Calculated properties

Task: estimate the r2SCAN with spin–orbit coupling result for TlSn2VCl8 (P-1).
Answer: magnetocrystalline anisotropy coefficient 0.013 MJ/m³ and magnetocrystalline anisotropy (MCA) 0.027 meV per magnetic atom

Task: estimate the DFT (r2SCAN) result for tetragonal BaIrZn2Al (#123).
Answer: EFG Vzz (Ir) 5.45 ×10²¹ V/m² and Ir quadrupolar asymmetry parameter ηQ 0.00

Task: estimate the HSE06 with spin–orbit coupling result for hole carriers in tetragonal Ca3SnTe4 (#123).
Answer: peak relaxation-time-normalized power factor at 600 K 18 ×10¹⁰ W/(m K² s) and peak relaxation-time-normalized power factor at 900 K 30 ×10¹⁰ W/(m K² s)

Task: estimate the hybrid DFT (HSE06) result for RbCe2S6 (Immm).
Answer: computed bandgap energy 0.82 eV

Q: What does r2SCAN with spin–orbit coupling give for tetragonal Mn6AlSi (#123)?
A: The magnetocrystalline anisotropy coefficient is 0.16 MJ/m³ and the magnetocrystalline anisotropy (MCA) is 0.017 meV per magnetic atom.

Q: What does DFT (r2SCAN) give for tetragonal CdBeSe2 (#122)?
A: The m* (hole polaron) is 0.71 mₑ.

Task: estimate the r2SCAN+rVV10 with HSE06 band edges result for gadolinium incorporated on the lanthanum sublattice (Gd_La) in orthorhombic La2CuGaSe5 (#36) (Wyckoff position 4a at (0, 0.12, 0), chemical potentials most favourable to the defect).
Answer: defect formation enthalpy with the Fermi energy at midgap 0.25 eV

Task: estimate the r2SCAN with spin–orbit coupling result for rhombohedral MnPt3Te8 (#166).
Answer: magnetocrystalline anisotropy coefficient 0.42 MJ/m³ and magnetocrystalline anisotropy (MCA) 0.87 meV per magnetic atom

Task: estimate the r2SCAN with spin–orbit coupling result for conduction-band electrons in rhombohedral Ga7Se10 (#155).
Answer: Seebeck coefficient at 300 K and a carrier concentration of 1e+21 cm⁻³ -71 μV K⁻¹

Q: What does r2SCAN with HSE06 band edges give for indium incorporated on the cadmium sublattice (In_Cd) in trigonal Ba3CdTa2O9 (#164)?
A: The N_unpaired (q = -1) is 0.00.

Q: What does DFT (r2SCAN) give for FeNiRh4In2 (P4/mmm)?
A: The In 5s-band center vs. EF (occupied states) is -6.72 eV and the In 5p-band center vs. EF (occupied states) is -3.87 eV.

Q: What does DFT (r2SCAN) give for LiAg2PbF8 (P1)?
A: The total spin moment (SOC included) is 0.97 μB per formula unit.

Task: estimate the DFT (r2SCAN) result for triclinic BaRuO4F (#2).
Answer: total magnetic moment per atom 0.00 μB/atom

Task: estimate the r2SCAN+rVV10 result for the Ca2AsI (0001)/CaGa4O7 (20-1) interface.
Answer: work of separation 0.28 J m-2, shortest nearest-neighbour distance across the interface 2.87 Å and potential step due to the interface dipole -1.24 eV

Task: estimate the hybrid DFT (HSE06) result for an arsenic monovacancy (V_As) in chalcopyrite BeSnAs2 (#122).
Answer: (1+/0) donor level above the valence band 0.35 eV, donor ionization energy (1+/0) 0.98 eV, acceptor ionization energy (0/1-) 0.73 eV and (0/1-) acceptor level below the conduction band 0.60 eV

Task: estimate the DFT (r2SCAN) result for amorphous Sb15Se85.
Answer: static relative permittivity 11.519